First-principles data

Formula & Space group & Method & Shear modulus G [GPa] & Elastic modulus (E) [GPa] \\
\hline
hexagonal GaSbO2 & P6_3/mmc & r2SCAN meta-GGA & 50 & 135 \\
monoclinic TaVC & P2_1/m & r2SCAN meta-GGA & 128 & 328 \\
rhombohedral Mg3Ag4In & R-3m & r2SCAN meta-GGA & 30 & 79 \\
monoclinic LaZnC & C2/m & DFT (PBEsol) & 17 & 47 \\
orthorhombic HoFe6Ga6 & Immm & r2SCAN meta-GGA & 72 & 183 \\
Td-niobium iridium tetratelluride & - & r2SCAN+rVV10 & 20 & 52 \\
orthorhombic Ta3GeN & Cmcm & r2SCAN+rVV10 & 109 & 285 \\
FeNiPt2 & P4/mmm & r2SCAN meta-GGA & 104 & 271 \\
Na4Sn3S8 & C2/c & r2SCAN+rVV10 & 13 & 35 \\
cubic NbRh7 & Fm-3m & r2SCAN meta-GGA & 154 & 389 \\
monoclinic Zr32GeTe31 & Cm & r2SCAN meta-GGA & 49 & 126 \\
TiMn3 & Cm & r2SCAN meta-GGA & 85 & 184 \\